rhombohedral Ba3LuV4O12 (space group R-3m) was studied in PBE+U, where its calculated k-mesh bandgap (can be wider than the actual bandgap, values under 0.1 eV given as 0) equals 1.22 eV.
Within PBE+U, orthorhombic Sr2MnFeO5 (space group Fmmm) is found to have a calculated k-mesh bandgap (can be wider than the actual bandgap, values under 0.1 eV given as 0) of 0.00 eV.
tetragonal Co4SnP8 (space group I4_1/a) was studied in DFT-PBE, where its calculated k-mesh bandgap (can be wider than the actual bandgap, values under 0.1 eV given as 0) equals 0.00 eV.
CrV2CSi (space group Cmcm) was studied in DFT-PBE, where its calculated k-mesh bandgap (can be wider than the actual bandgap, values under 0.1 eV given as 0) equals 0.00 eV.
cubic Fe8Ni3Si5 (space group Pm-3m) was studied in DFT-PBE, where its calculated k-mesh bandgap (can be wider than the actual bandgap, values under 0.1 eV given as 0) equals 0.00 eV.
hexagonal RbNa2Ni3F9 (space group P6_3/mmc) was studied in PBE+U, where its calculated k-mesh bandgap (can be wider than the actual bandgap, values under 0.1 eV given as 0) equals 5.35 eV.
hexagonal Hf9Re4Fe (space group P6_3/mmc) was studied in DFT-PBE, where its calculated k-mesh bandgap (can be wider than the actual bandgap, values under 0.1 eV given as 0) equals 0.00 eV.
Within DFT-r2SCAN, trigonal Na3YV2O8 (space group P-3m1) is found to have a calculated k-mesh bandgap (can be wider than the actual bandgap, values under 0.1 eV given as 0) of 3.54 eV.
Pb3ZnV2O9 (space group P-3m1) was studied in DFT-r2SCAN, where its calculated k-mesh bandgap (can be wider than the actual bandgap, values under 0.1 eV given as 0) equals 1.72 eV.
Within PBE+U, Na8Ag6Fe2O9 (space group P-3) is found to have a calculated k-mesh bandgap (can be wider than the actual bandgap, values under 0.1 eV given as 0) of 0.00 eV.
orthorhombic V3MnO4F4 (space group Ama2) was studied in PBE+U, where its calculated k-mesh bandgap (can be wider than the actual bandgap, values under 0.1 eV given as 0) equals 0.50 eV.
Within DFT-r2SCAN, schafarzikite-type NiSb2O4 is found to have a calculated k-mesh bandgap (can be wider than the actual bandgap, values under 0.1 eV given as 0) of 1.94 eV.
Cu4V3SbO8 (space group C2/m) was studied in DFT-r2SCAN, where its calculated k-mesh bandgap (can be wider than the actual bandgap, values under 0.1 eV given as 0) equals 0.51 eV.
Within DFT-PBE, orthorhombic V2Ni3C6 (space group Cmmm) is found to have a calculated k-mesh bandgap (can be wider than the actual bandgap, values under 0.1 eV given as 0) of 0.00 eV.
Within DFT-PBE, monoclinic BaFeRhGe9 (space group C2/c) is found to have a calculated k-mesh bandgap (can be wider than the actual bandgap, values under 0.1 eV given as 0) of 0.00 eV.
monoclinic NiMn2NbO8 (space group C2/c) was studied in PBE+U, where its calculated k-mesh bandgap (can be wider than the actual bandgap, values under 0.1 eV given as 0) equals 0.00 eV.
Within PBE+U, AgCr3O2F6 (space group P21/c) is found to have a calculated k-mesh bandgap (can be wider than the actual bandgap, values under 0.1 eV given as 0) of 1.83 eV.
Within DFT-PBE, monoclinic CaMn2Ni (space group C2/m) is found to have a calculated k-mesh bandgap (can be wider than the actual bandgap, values under 0.1 eV given as 0) of 0.00 eV.
Within DFT-r2SCAN, rhombohedral CoSiO3 (space group R-3) is found to have a calculated k-mesh bandgap (can be wider than the actual bandgap, values under 0.1 eV given as 0) of 1.28 eV.
Within PBE+U, KCrAsO4 (space group Pna21) is found to have a calculated k-mesh bandgap (can be wider than the actual bandgap, values under 0.1 eV given as 0) of 2.03 eV.
Within DFT-r2SCAN, K2Nb4Cr2O13 (space group C2/m) is found to have a calculated k-mesh bandgap (can be wider than the actual bandgap, values under 0.1 eV given as 0) of 0.00 eV.
Within PBE+U, orthorhombic Eu2SmRu6Sn5 (space group Immm) (remark: 4f levels left out) is found to have a calculated k-mesh bandgap (can be wider than the actual bandgap, values under 0.1 eV given as 0) of 0.00 eV.
Within DFT-r2SCAN, Fe3Co2NbO8 (space group C2) is found to have a calculated k-mesh bandgap (can be wider than the actual bandgap, values under 0.1 eV given as 0) of 0.00 eV.
monoclinic K4Ni8Ga (space group C2/m) was studied in DFT-PBE, where its calculated k-mesh bandgap (can be wider than the actual bandgap, values under 0.1 eV given as 0) equals 0.00 eV.